DFT results

AlN(0001) with 3/4 ML NH2 and 1/4 ML NH3 on the top-layer Al atoms, MoO2Br2 adsorbed, supercell area 1.00 nm², p_gas = 10 Pa; transition-state theory on rev-vdW-DF2//r2SCAN+rVV10 (remark: not checked against measurements; includes a surface proton's move; the polar slab has an unscreened field); log10 of the equilibrium fractional coverage by the intact molecule, ignoring reactions (250 °C) -10.5
clean (111) surface of platinum, MoCl5 adsorbed on a full inhibitor layer of acetic acid (bound by AcOH → C2H3O2* + ½ H2; 7.2 per nm²), supercell area 1.67 nm², p_gas = 10 Pa; transition-state theory on rev-vdW-DF2//r2SCAN+rVV10 (remark: not checked against measurements; each molecule is taken to wait as the bound ion; the adsorbed precursor is ionized, so this holds only at about one per cell; with estimated vibrations); log10 of the equilibrium fractional coverage by the intact molecule, ignoring reactions (400 °C) -5.1
clean (0001) surface of ruthenium, HfCl4 adsorbed on a full inhibitor layer of C6H6 (bound by C6H6 → C6H6*; 2.5 per nm²), less one molecule per cell,, supercell area 1.57 nm², p_gas = 10 Pa; transition-state theory on r2SCAN+rVV10 (remark: not checked against measurements; the inhibitors move aside, over an unknown barrier; with estimated vibrations); log10 of the equilibrium fractional coverage by the intact molecule, ignoring reactions (250 °C) 0.0
amorphous SiO2 with 4.1 OH per nm², (cyclopentadienyl)trimethoxohafnium adsorbed on a full inhibitor layer of (dimethylamino)trimethylsilane (bound by SiMe3(NMe2) + H* → SiC3H9* + C2H7N; 2.8 per nm²), 1.45 nm² cell, gas at 10 Pa; transition-state theory on ωB97M-V//r2SCAN+rVV10 (remark: not checked against measurements; one patch of a glass that a learned potential made; the slab has a lower form; with estimated vibrations); log10 of the equilibrium fractional coverage by the intact molecule, ignoring reactions (250 °C) -7.2
clean (110) surface of molybdenum, MoO2Cl2 adsorbed on a full inhibitor layer of phenol (bound by phenol → C6H5O* + ½ H2; 2.6 per nm²), less one molecule per cell,, supercell area 1.54 nm², p_gas = 10 Pa; transition-state theory on optB88-vdW//r2SCAN+rVV10 (remark: not checked against measurements; with estimated vibrations); log10 of the equilibrium fractional coverage by the intact molecule, ignoring reactions (400 °C) 0.0
amorphous HfO2 surface bearing 6.7 OH groups per nm², tetrakis(dimethylamido)hafnium adsorbed on a full inhibitor layer of pyrrole (bound by pyrrole + OH* → C4H4N* + H2O; 3.3 per nm²), less one molecule per cell,, supercell area 1.19 nm², p_gas = 10 Pa; transition-state theory on HSE06-D3(BJ)//r2SCAN+rVV10 (remark: not checked against measurements; one patch of a glass that a learned potential made; with estimated vibrations); log10 of the equilibrium fractional coverage by the intact molecule, ignoring reactions (250 °C) -2.5
clean TiN(100), MoCl5 adsorbed on a full inhibitor layer of benzenethiol (bound by PhSH → C6H5S* + ½ H2; 2.8 per nm²), less one molecule per cell,, supercell area 1.78 nm², p_gas = 10 Pa; transition-state theory on rev-vdW-DF2//r2SCAN+rVV10 (remark: not checked against measurements; the inhibitors move aside, over an unknown barrier; with estimated vibrations); log10 of the equilibrium fractional coverage by the intact molecule, ignoring reactions (400 °C) 0.0
clean (110) surface of tungsten, MoCl5 adsorbed on a full inhibitor layer of tris(dimethylamino)(methyl)silane (bound by SiMe(NMe2)3 → SiC5H15N2* + C2H6N*; 1.3 per nm²), less one molecule per cell,, supercell area 1.48 nm², p_gas = 10 Pa; transition-state theory on optB88-vdW//r2SCAN+rVV10 (remark: not checked against measurements; with estimated vibrations); log10 of the equilibrium fractional coverage by the intact molecule, ignoring reactions (400 °C) 0.0
amorphous Si3N4 with surface densities of 4.3 NH2 and 4.3 NH per nm², HfCl4 adsorbed on a full inhibitor layer of HCOOH (bound by HCOOH + NH2* → CHO2* + NH3; 4.3 per nm²), supercell area 1.16 nm², p_gas = 10 Pa; transition-state theory on r2SCAN+rVV10 (remark: not checked against measurements; one patch of a glass that a learned potential made; the slab has a lower form; with estimated vibrations); log10 of the equilibrium fractional coverage by the intact molecule, ignoring reactions (250 °C) 0.0
amorphous Ta2O5 surface bearing 4.7 OH groups per nm², MoCl5 adsorbed on a full inhibitor layer of ethanol (bound by EtOH + OH* → C2H5O* + H2O; 4.7 per nm²), less one molecule per cell,, supercell area 1.27 nm², p_gas = 10 Pa; transition-state theory on HSE06-D3(BJ)//r2SCAN+rVV10 (remark: not checked against measurements; it binds more strongly between the inhibitors; one patch of a glass that a learned potential made; rates may be too high at low temperature; the slab has a lower form; with estimated vibrations); log10 of the equilibrium fractional coverage by the intact molecule, ignoring reactions (400 °C) -4.5
Cu2O(100) slab with 5.6 bridge-bonded OH per nm² (native Cu oxide model), HfCl4 adsorbed on a full inhibitor layer of aniline (bound by aniline + OH* → C6H6N* + H2O; 4.2 per nm²), supercell area 1.43 nm², p_gas = 10 Pa; transition-state theory on rev-vdW-DF2//r2SCAN+rVV10 (remark: not checked against measurements; the adsorbed precursor has a lower state, perhaps behind a barrier; with estimated vibrations); log10 of the equilibrium fractional coverage by the intact molecule, ignoring reactions (250 °C) -10.1
amorphous TiO2 with 4.1 OH per nm², tricarbonyl(trimethylenemethane)ruthenium adsorbed on a full inhibitor layer of bis(dimethylamino)dimethylsilane (bound by SiMe2(NMe2)2 + H* → SiC4H12N* + C2H7N; 2.0 per nm²), less one molecule per cell,, 1.46 nm² cell, gas at 10 Pa; transition-state theory on r2SCAN+rVV10 (remark: not checked against measurements; one patch of a glass that a learned potential made; with estimated vibrations); log10 of the equilibrium fractional coverage by the intact molecule, ignoring reactions (250 °C) -6.9
amorphous Al2O3 surface bearing 7.2 OH groups per nm², tetrakis(dimethylamido)hafnium adsorbed on a full inhibitor layer of (dimethylamino)trimethylsilane (bound by SiMe3(NMe2) + H* → SiC3H9* + C2H7N; 2.7 per nm²), less one molecule per cell,, supercell area 1.11 nm², p_gas = 10 Pa; transition-state theory on ωB97M-V//r2SCAN+rVV10 (remark: not checked against measurements; one patch of a glass that a learned potential made; the slab has a lower form; with estimated vibrations); log10 of the equilibrium fractional coverage by the intact molecule, ignoring reactions (250 °C) -4.8
clean C54-TiSi2(001) surface, dicarbonyl(methylcyclopentadienyl)(nitrosyl)molybdenum adsorbed, supercell area 1.57 nm², p_gas = 10 Pa; transition-state theory on rev-vdW-DF2//r2SCAN+rVV10 (remark: not checked against measurements; the adsorbed molecule has a nearly broken bond; the slab has a lower form); log10 of the equilibrium fractional coverage by the intact molecule, ignoring reactions (250 °C) 0.0
clean (111) surface of copper, tricarbonyl(2,3-dimethylbutadiene)ruthenium adsorbed on a full inhibitor layer of butanethiol (bound by BuSH → C4H9S* + ½ H2; 6.1 per nm²), less one molecule per cell,, supercell area 1.48 nm², p_gas = 10 Pa; transition-state theory on optB88-vdW//r2SCAN+rVV10 (remark: not checked against measurements; with estimated vibrations); log10 of the equilibrium fractional coverage by the intact molecule, ignoring reactions (250 °C) -7.6